5-layer WS₂ stack with AbA BcB CbC BcB CaC stacking, stacking listed bottom to top, anions in uppercase by optB86b-vdW (remark: not checked against measurements; this method probably binds layers somewhat too strongly) => interlayer binding energy (per interface) 25.25 meV/Å²
a 5-layer stack of BN in Ab Bc Cb Bc Ab stacking, sites lettered from the bottom, anions in capitals by optB86b-vdW (remark: not checked against measurements; this method probably binds layers somewhat too strongly) => interlayer binding energy (per interface) 25.42 meV/Å²